DFT results

KZnScS3 [Cmcm] was studied in HSE06, where its theoretical energy gap equals 3.2 eV. Rb2Mo3O10 [C2/c] was studied in HSE06, where its theoretical energy gap equals 5.1 eV. Cs12Hg11SnSb12Se36 [Cm] was studied in HSEsol, where its theoretical energy gap equals 1.4 eV. Within r2SCAN, ordered Mg1.5Zn0.5Ag3 [P2_1/m] is found to have a theoretical energy gap of 0.0 eV. Sc4AsSe2 [Cmcm] was studied in r2SCAN, where its theoretical energy gap equals 0.0 eV. Li2ZrF6 (dilithium hexafluorozirconate) [P-31m] was studied in r2SCAN, where its theoretical energy gap equals 7.5 eV. SrLa4Si3O13 [P63] was studied in HSE06, where its theoretical energy gap equals 6.5 eV. Within HSEsol, In7AlAs8S32 [I-4] is found to have a theoretical energy gap of 2.9 eV. Pb7HfSn8Te16 [P1] was studied in r2SCANh, where its theoretical energy gap equals 0.0 eV. Within r2SCAN+rVV10, SnIrSe [P2_1/c] is found to have a theoretical energy gap of 0.6 eV. As measured, ZnTe0.5Se0.5 (alloy, F-43m) has a band gap of 2.12 eV. ordered ZnTe0.5Se0.5 [R3m] was studied in r2SCAN+rVV10, where its theoretical energy gap equals 1.0 eV. Ca3MgTi8F40 [Cm] was studied in PBE0, where its theoretical energy gap equals 7.3 eV.